Computed values

C on O's site in a stack of amorphous ZrO2 between TiN(001) electrodes with 5.2 more O per nm², 1.0 Å from the electrode's outer plane at interface 1, at a site bonded to 1 Ti + 2 Zr, 8.6×10¹³ per cm²; LAK (remark: one site in one model; the defect moves or rebonds away from this site; includes another atom's leaving its site; includes a wider rearrangement of the stack; not checked against measurements); ΔEf at the electrode Fermi energy (reference states: graphite, O2 molecule): 6.54 eV
wurtzite gallium(III) nitride, Hg atom occupying a Ga lattice site, charge +1, spin 1, about Cs symmetry, nucleus: N with 3 Ga at 1.91 to 1.95 Å and 1 Hg at 2.12 Å, 3.57 Å from the atom with the most spin, mean of 2 alike; DD-PBE0 on HSE06 geometries; isotropic part of the nitrogen-14 hyperfine tensor: 1.56 MHz; ¹⁴N anisotropic hyperfine constant b (A∥ = a + 2b): 3.30 MHz; CQ(¹⁴N): 1.43 MHz; spin density integrated over the atom's Voronoi cell: 0.158 electrons
added carbon atom in amorphous W2C, in one cell, at the most stable site, with nearby atoms W 2.05, W 2.06, W 2.08, W 2.08, W 2.10 Å away, without zero-point energy; r²SCAN (remark: not checked against measurements; a learned potential made the glass); solution energy at the most stable site per atom, relative to diamond: -0.31 eV
hydroxylated (-111)-oriented monoclinic HfO2 surface with 2.3 × 10¹⁴ terminal and 2.3 × 10¹⁴ bridging OH per cm², band of the Si-C stretch of CH2 bonded to C and Si (one mode per cell) at the reacting site after the step O-H* + Si(nPr)Cl3 → O-Si(nPr)Cl2* + HCl, 1.3 nm² cell; r2SCAN+rVV10 (remark: not checked against measurements; the product may have lower forms); IR band intensity per simulation cell (electric field along the surface normal): 15 km/mol
am-InGaZnO4 with a surface OH concentration of 6.9 per nm², surface O atom (bonded to Zn and Ga, and to Ta of the adsorbate; 0.6 Å below the adsorbate-free surface's top heavy atom) beside the adsorbed product of the step O-H* + Ta(NtBu)(NEt2)3 → O-Ta(NtBu)(NEt2)2* + HNEt2, coverage 0.86 per nm²; HSE06 ΔSCF on r2SCAN+rVV10 geometries (remark: its lab check passed, but had no case like this; one small patch, and a learned potential made the glass; the surface is metastable, as it has a lower form; the product may have lower forms); binding energy Eb of the oxygen 1s level with respect to the vacuum level of the surface without adsorbates (calibrated to one measured line): 534.53 eV; XPS chemical shift of O 1s from the substrate component: -0.01 eV
amorphous In-Ga-O with In:Ga = 1:1, O atom (bonded to 2 In and 1 Ga at 1.81 to 2.23 Å), defect-free, quenched sample 8; r2SCAN with semicore states (remark: such values missed their lab check; a learned potential made the glass); ¹⁷O QCC (C_Q): 4.08 MHz
protolytic equilibrium [Bi(C6H5O7)(H2O)4] ⇌ H⁺ + [Bi(C6H4O7)(H2O)3]⁻ + H2O in aqueous medium, ligand, in any protonation state: citrate; r2SCAN-D4/SMD//B3LYP-D4 with 12 explicit outer waters (remark: the same calculation in ωB97M-V/SMD missed its lab check; the method's mean absolute error on like measurements is 2.6 log units); dissociation constant (pKa, 25 °C): 4.0
orthorhombic (oIII, Pca2_1) HfO2 with 3.12% of its oxygen sites left vacant without charge compensation, (111) film at 0% biaxial strain, Hf32O62 cell, lowest unconstrained path found for polarization reversal in 32 formula units; HSE06 on r2SCAN+rVV10 geometries (remark: not checked against measurements; a path that begins at a vacancy wasn't tried); barrier height for polarization switching: 52.1 meV per formula unit
the reaction Hf(NH)F3* → HfNF3* + H* on Hf/N-terminated HfN(100); RPBE//rev-vdW-DF2 (remark: this method puts whole depositions too far uphill); reaction energy relative to isolated adsorbed species, without coadsorbate interactions: 0.10 eV
Si2N2O (Cmc21), Ni on Si's site, charge 0, spin 2, about C1 symmetry, nucleus: Si with 1 O at 1.61 Å and 3 N at 1.71 to 1.76 Å, 3.1 Å from the atom with the most spin; PBEsol on HSE06 geometries; spin density integrated over the atom's Voronoi cell: 0.011 electrons
amorphous In-Ga-Zn-O (In:Ga:Zn = 1:4:1), O atom (bonded to 1 In and 2 Ga; 3.91 Å from the defect) at interstitial H (charge -1; as H on metal; nearest metals Ga at 1.7 Å, Ga at 1.8 Å, Ga at 2.7 Å, Ga at 2.9 Å and Zn at 3.2 Å); LAK on r2SCAN geometries (remark: such values missed their lab check; a learned potential made the glass; usually not the lowest form at this charge); ¹⁷O QCC (C_Q): 4.18 MHz
6-layer stack of BN in Ab Bc Ab Ca Bc Ca stacking, sites lettered from the bottom, anions in capitals; rev-vdW-DF2 with spin-orbit coupling (remark: not checked against measurements); VBM relative to the vacuum level above (at 0.98 of the way from Γ to K): -5.952 eV; VBM weight on layer 1 from the bottom: 0.00 %; VBM weight on layer 2 from the bottom: 0.00 %; VBM weight on layer 3 from the bottom: 0.00 %; VBM weight on layer 4 from the bottom: 2 %; VBM weight on layer 5 from the bottom: 93 %
hydroxylated wurtzite ZnO(0001) (5.6 bridging OH/nm²), C atom (in C4H10Al; bonded to 3 H and C; 4.0 Å above the adsorbate-free surface's top heavy atom) of reacted AlEt3 (split into C4H10Al (on O) and C2H5 (on Zn)), coverage 0.92 per nm²; PBEsol ΔSCF on r2SCAN+rVV10 geometries (remark: its lab check passed, but had no case like this; the slab has an unscreened polarization field; the slab's own field lowers the top's lines by roughly 0.2 eV against the substrate's; other products may be lower); binding energy Eb of the carbon 1s level with respect to the vacuum level of the surface without adsorbates (calibrated to one measured line): 288.03 eV
C at the Σ13 (431)[-111] symmetric tilt grain boundary in bcc W, most stable site, one solute atom per 1.02 nm²; r²SCAN; distance between the carbon solute and its closest tungsten neighbor: 2.11 angstrom; Bader charge of the carbon solute: -1.60 e; Voronoi cell volume of the C solute: 11.1 Å3
4H-SiC(000-1) with one H per top C atom, after an uptake of 2.0 H nm⁻², removal of one surface atom as CH4(g), 0.98 nm² cell; HSE06//r2SCAN+rVV10 (remark: not checked against measurements; a rebuilt layer, which a real surface needn't reach; an upper bound; on the hexagonally stacked one of this polytype's two terraces); energy of removal at the most favourable site found, using surface ligands where any are needed: 2.51 eV
monoclinic ZrO2 (P21/c), Fe on Zr's site, charge -1, 5 unpaired electrons, no free-carrier scattering, 1e20 defects/cm³, averaged over directions; r2SCAN + T-matrix and Boltzmann transport (remark: this method missed its lab check on dopants that give free carriers; the defect's scattering is probably a little low; leaves out scattering by the defect's spin or reorientation; the host's anharmonic force constants fit less well than usual); reduction in lattice thermal conductivity at 300 K: 15 %; defect-induced thermal resistivity at 300 K: 16 m K/kW
aqueous cleavage of the Si-O bond of Si(CH3)2-O in the ring Si(CH3)2O(SiH2O)3 (a cluster model of a low-k organosilicate) by water, 3 further explicit waters, in pure water, direct path with no adduct; ωB97M-V/SMD//B3LYP-D4 (remark: this method missed its lab check); gas-phase electronic energy term in the Gibbs free energy barrier ΔG‡ at 25 °C: 111.9 kJ/mol; implicit solvation contribution to the free energy barrier at 25 °C: -34.7 kJ/mol; zero-point correction to the Gibbs free energy barrier at 25 °C: 0.5 kJ/mol; thermal enthalpy term ΔH‡_therm of the Gibbs energy of activation at 25 °C: -5.1 kJ/mol; entropic contribution (−TΔS‡) to the Gibbs free energy of activation at 25 °C: 58.2 kJ/mol
amorphous Al2O3 on amorphous In3GaZn2O8, O vacancy with added NH (charge +6; 0.6 Å into the amorphous In3GaZn2O8 from the interface; nearest its centre are H at 0.5 Å, N at 0.5 Å and O at 1.6 Å) in a stack; PBEsol on HSE06 geometries (remark: atoms' shifts narrowly missed their lab check; one small model of the interface; includes a wider rearrangement of the stack; an unsure alignment; atoms move off their sites; the passivant doesn't stay bonded at the defect); initial-state contribution to the defect-induced Ga 2p binding-energy shift of an atom 3.4 Å from the defect's center: 0.63 eV; initial-state contribution to the defect-induced Al 2p binding-energy shift of an atom 3.5 Å from the defect's center: 0.19 eV; initial-state contribution to the defect-induced O 1s binding-energy shift of an atom 3.6 Å from the defect's center: 1.56 eV; initial-state contribution to the defect-induced O 1s binding-energy shift of an atom 3.7 Å from the defect's center: 1.08 eV
(101) surface of α-cristobalite SiO2 with OCH3 at a coverage of 4.9 nm⁻², B atom (in BCl2; bonded to 2 Cl, and to O of the surface) of reacted BCl3 (split into BCl2 (on O) and CH3Cl (with CH3 from the slab, with no bond to the surface)), coverage 0.61 per nm²; r2SCAN on r2SCAN+rVV10 geometries (remark: other products may be lower); initial-state Bader charge of B (no core hole): 2.19 e; final-state partial charge on B from Bader analysis, including the charge of the core hole: 1.21 e; increase in the adsorbate's Bader electron population with the core hole (an overestimate of the charge transfer): 0.48
O vacancy with extra NH, near the a-HfO2/a-InGa3Zn2O8 interface, 0.2 Å into the amorphous HfO2 from interface 1; HSE06 (remark: one site in one model; the passivant doesn't stay bonded at the defect); total spin moment in charge state +5: 1 μ_B; highest Hirshfeld atomic spin density, on N, q = +5: 0.49 μ_B
wurtzite AlN (P63mc), Mo on Al's site, charge -1, spin 2, about C1 symmetry, nucleus: Al with 4 N at 1.82 to 1.91 Å, 3.11 Å from the atom with the most spin; PBEsol on HSE06 geometries (remark: the isotropic part lacks core polarization); ²⁷Al Fermi contact coupling A_iso: 8.51 MHz; ²⁷Al dipolar hyperfine coupling b (A∥ = a_iso + 2b): -0.62 MHz
hydroxylated α-Al2O3(0001) (15.3 bridging OH/nm²), N atom (in a molecule with no bond to the surface; bonded to 2 C and Si; accepting an H bond from O; one of 2 alike) of intact adsorbed SiMe2(NMe2)2, coverage 0.73 per nm²; r2SCAN ΔSCF on r2SCAN+rVV10 geometries (remark: not checked against measurements); N 1s CLS (ref.: N bonded to 2 C and 1 Si in BDMADMS gas): -0.44 eV; initial-state N 1s CLS (ref.: N bonded to 2 C and Si in gas-phase BDMADMS): 0.42 eV; final-state screening contribution to the N 1s core-level shift vs N bound to 2 C and one Si in gaseous bis(dimethylamino)dimethylsilane: -0.86 eV
Si0.5Ge0.5(100)-p(2×2) (clean, asymmetric-dimer model), surface Ge atom (bonded to 2 Si and Ge, and to Hf of the adsorbate; 0.2 Å below the adsorbate-free surface's top heavy atom; one of 2 alike) beside intact adsorbed HfCl4, coverage 0.82 per nm²; r2SCAN on r2SCAN+rVV10 geometries (remark: one random arrangement of the alloy); initial-state Bader charge of Ge (no core hole): -0.28 e; final-state partial charge on Ge from Bader analysis, including the charge of the core hole: -0.68 e
TiCl4/SiHCl3/H2 thermal ALD of Ti5Si3 (dosed in that order) on Si/Ti-terminated Ti5Si3(0001), doses: 10 Pa for 2 s then 100 Pa for 10 s then 100 Pa for 10 s, with 5 s purges; a mean-field microkinetic model on optB88-vdW//rev-vdW-DF2 (worse than guessing on published processes) (remark: this model missed its lab check; some by-products' volatility is assumed; no growth of Ti5Si3, with solid TiCl3 favoured; that may be false, as this functional puts deposition too far uphill); net growth per cycle (GPC) of Si at 100 °C: 0.0078 atoms/nm²; net growth per cycle (GPC) of Ti at 100 °C: 0.00 atoms/nm²
CCOH adsorbed on Al/Cu-terminated η2-CuAl(001) (axes b < c < a); optB88-vdW//rev-vdW-DF2 (remark: the same calculation in rev-vdW-DF2 missed its lab check); formation energy referenced to gas-phase CH4, H2O and H2: 3.43 eV
dissociation step Si3H8(a) → SiH3SiH2(a) + SiH3(a) on the Si-terminated NiSi2(111) slab with extra Si preadsorbed at an areal density of 15.6 nm⁻², 1.15 nm² cell; rev-vdW-DF2 (remark: this method missed its lab check on clean surfaces' barriers); Ea from the adsorbed reactant: 1.05 eV; TS energy vs. gas-phase reactant: 0.60 eV; ΔΔE_TS (covered − clean, each vs. gas phase): 0.30 eV
NiAl (Pm-3m), randomly placed Ga atoms on Al sites, 25.0 per 100 lattice sites, or 50% of the Al sites; GGA-PBEsol; RMS atomic displacement from lattice sites: 0.02 angstrom; largest eigenvalue of the strain tensor relative to the volume-matched perfect crystal, in any cell, accurate to within 2 points: 0.2 %
β-Si3N4(0001) at surface densities of 6.0 Cl nm⁻² and 6.0 NH nm⁻², etch step (*N)2(*NH)SiCl + HF(g) + NH3(g) → (*N)2SiClF + *NH2 + NH3(g) (HF breaking the Si-N back bond (to *NH), with NH3 as the proton's relay), 1.50 nm² cell; HSE06-D3(BJ)//r2SCAN+rVV10 (remark: r2SCAN+rVV10 missed its lab check on barriers; other bonds change too; the path runs on past a lower adduct; the saddle may be that of another motion); activation barrier from an intermediate: 2.70 eV; barrier height relative to the separated reactants: 1.28 eV; activation barrier in the backward direction from an intermediate: 1.56 eV; overall activation barrier including desorption (largest uphill energy difference from any state to a later one): 2.86 eV
reaction Ru(dmbd)(CO)3* → Ru(CO)3* + dmbd* on Al-terminated RuAl(100) precovered with 14.9 Al per nm², 1.61 nm² cell, dmbd: 2,3-dimethylbutadiene; harmonic transition-state theory on optB88-vdW//rev-vdW-DF2 (remark: the same calculation in rev-vdW-DF2 missed its lab check on clean surfaces' barriers; the surface itself rearranges; an adsorbed state may be short-lived; the barrier may be far too high, as the path may not begin at the reactant's lowest pose; the layer is metastable; only an estimate, as no saddle converged; may be too fast, as any rise to the separated fragments isn't counted; further bonds break past the saddle); log10 of the forward rate constant in s⁻¹ at 200 °C: -1.5; log10 of the forward rate constant in s⁻¹ at 300 °C: 1.3; log10 of the forward rate constant in s⁻¹ at 400 °C: 3.2
clean Co(0001), Mo atom (in Cl2Mo; bonded to 2 Cl, and to 4 Co of the surface) of the adsorbed product of the step MoCl3* → MoCl2* + Cl* (earlier: MoCl5 dissociates at its bond to Cl, then the fragment gives Cl to the face), coverage 1.19 per nm²; r2SCAN ΔSCF on r2SCAN+rVV10 geometries (remark: not checked against measurements; the product may have lower forms; about the mean of a spin-split line; less sure for a transition metal in a compound); initial-state part of the Mo 3d5/2 shift (relative to Mo bonded to 6 C in gaseous hexacarbonylmolybdenum, after adding the adsorbate-free surface's work function): 1.60 eV
Pca21-phase HfO2 with strontium on 3.12% of its cation sites, 1.56% of its O sites vacant to compensate and a further 1.56% vacant without compensation, stress-free, one quasi-random Hf31SrO62 cell, single domain, axis 1 the long one and 3 along the polarization as counted from fluorite; GGA-PBEsol (remark: not checked against measurements); piezoelectric coefficient e33: -1.39 C/m2; piezoelectric coefficient e31: -1.30 C/m2; piezoelectric coefficient e32: -1.39 C/m2; piezoelectric coefficient e15: -0.19 C/m2; piezoelectric coefficient e24: 0.64 C/m2
amorphous Ga2O3, O atom (bonded to 3 Ga at 1.86 to 1.93 Å), defect-free, quenched sample 8; r2SCAN with semicore states (remark: such values missed their lab check; a learned potential made the glass); ¹⁷O QCC (C_Q): 6.14 MHz